Simulation summary

single Ga_Sc defect 4.8 Å beneath the Sc-terminated ScSi(010) surface, cell axes ordered c < a < b
functional: rev-vdW-DF2
remark: run without spin, though it may be magnetic
height h of Ga above the top atoms of the bare surface: -4.60 angstrom
off-centre displacement of the gallium atom: 0.22 angstrom
Ga–Si nearest-neighbour distance: 2.62 angstrom
Bader effective charge of Ga: 0.09 e
greatest distance moved by a host atom: 0.10 angstrom

amorphous In-Ga-Zn-O (In:Ga:Zn = 3:2:1), O atom (bonded to 1 In and 2 Ga; 3.19 Å from the defect) at an O vacancy holding one H (charge -1; as H on metal; the missing O was bonded to 2 In and 2 Ga; nearest metals Ga at 1.6 Å, In at 2.1 Å, Ga at 2.2 Å, In at 2.8 Å and Zn at 3.4 Å)
functional: HSE06 on r2SCAN geometries
remark: such values missed their lab check; a learned potential made the glass; it may ionize in a larger cell; metals trap two of the electrons, and in HSE06 such forms are almost never as stable as charge +1
¹⁷O C_Q: 4.61 MHz